TiTaB3 [Cmcm, No. 63], (001) facet, 9.2 Å thin film by r2SCAN+SOC (remark: doubtful: it includes the strain energy of another functional's geometry) => surface energy γ 3.83 J m-2
TaIrNiZn [I-4m2, No. 119], (100) facet, 5.8 Å thin film by HSE06 hybrid DFT => work function φ 4.55 eV
CdZn2STe2 [C222, No. 21], substitutional bismuth on the tellurium site, 12.5% Bi substitution by DFT (PBEsol) => density of states within about 0.4 eV of the Fermi energy 0.150 states/eV per atom
TiIn3 [I4/mmm, No. 139], (100) facet, 8.3 Å thin film by r2SCAN meta-GGA => surface energy γ 1.08 J m-2
ordered Cd0.6Hg0.4Se [R3m, No. 160] by HSE06 hybrid DFT => calculated E_gap 0.63 eV
Rb2FeI4 [P21, No. 4], substitutional bromine on the iodine site (site 1 of 4), substitution level 1/16 by HSE06 hybrid DFT (remark: doubtful) => calculated max. energy gap near E_F 3.334 eV
H3OBr, neutral bromine vacancy in a sheet, cell size N_atoms = 35 by r2SCAN+D3(BJ)-ATM => net spin magnetization integrated over the cell 1 μB, largest local spin magnetic moment μ_spin 0.038 μB
AlCu [P21/m, No. 11] by HSE06 hybrid DFT => calculated E_gap 0.00 eV [expt.: AlCu (body-centered orthorhombic): band gap 0 eV (metallic, no gap)]
Sc3PtGa2Al3 [P-62m] by DFT (PBEsol) => V/N 17.3 A^3/atom
Pt2ZnGe2 [P-3m1], (11-20) surface, 8.6 Å film by LDA (VWN) => density of states within about 0.2 eV of the Fermi energy 0.312 states/eV per atom
NiTa2Se6 [C2/m, No. 12], 2D slab, 2-layer-thick film by r2SCAN+D3(BJ) => cleavage energy E_cl 0.44 J m-2
AuHS [Aem2], neutral S-on-Au antisite, 48-atom cell by DFT (PBEsol) (remark: doubtful) => net spin magnetization integrated over the cell 0.233 μB, largest local spin magnetic moment μ_spin 0.100 μB
In8PAs6Sb [Cm, No. 8], substitutional titanium on the indium site (site 8 of 8), substitution level 1/16 by DFT (PBEsol) => net spin magnetization integrated over the cell 0.926 μB, largest local spin magnetic moment μ_spin 0.604 μB
D019 WIr3 [P63/mmc, No. 194], (10-10) facet, 14.3 Å thin film by r2SCAN meta-GGA => work function φ 5.08 eV
Ca2MgPd2 [Immm, No. 71], (100) facet, 4.3 Å thin film by DFT (PBEsol) => surface energy γ 0.91 J m-2
RhSn4 [I41/acd], (001) surface, 17.4 Å film by WC (remark: doubtful) => density of states within about 0.2 eV of the Fermi energy 0.295 states/eV per atom
ordered Ta0.75Nb0.25Co3 [Cmmm, No. 65] by PBEsol+DMFT => highest long-lived on-site d-electron moment in the paramagnetic (PM) phase 0.223 μB, maximum equal-time d-shell moment 1.724 μB
AlGaTe5 [I-4, No. 82] by PET-OMat-S (machine-learned potential) => bulk modulus K 15 GPa
Y4SiPSe2 [P2/m, No. 10] by DFT (PBEsol) => calculated E_gap 0.00 eV
BaMg2Zn2Ge2 [R-3m, No. 166], substitutional gallium on the germanium site, substitution level 1/8 by HSE06 hybrid DFT => substitution energy E_sub 0.03 eV
NbMo2ReS8 [Pmm2, No. 25], substitutional iodine on the sulfur site (next to 1 Mo and 2 Nb), substitution level 1/16 by DFT-LDA => density of states within about 0.4 eV of the Fermi energy 0.324 states/eV per atom
In2Ga2SSe3 [Pm, No. 6], 2D slab, 2-layer-thick film by r2SCAN meta-GGA (remark: doubtful) => E_vac − E_CBM 4.36 eV
CoNi2 [Immm] by DFT (PBEsol) => unit cell dimension a 2.443 Å, b-axis lattice constant 3.478 Å, unit-cell parameter c 7.334 Å, crystal density 9.399 g/cm^3, nearest-neighbor distance averaged over all atoms 2.434 Å, closest atom–atom distance 2.430 Å
SiGeS2Se2 [P21] by HSE06+D3 => crystal density 3.305 g/cm^3, nearest-neighbor distance averaged over all atoms 2.194 Å, unit cell dimension a 6.271 Å, b-axis lattice constant 7.964 Å, unit-cell parameter c 6.783 Å, ∠(a, c) of the conventional cell 106.8 °